According to GGA-PBEsol, BaNaSi4 (P2/m, no. 10) has a mean distance from the Na site to its 18 nearest neighbours of 3.625 Å.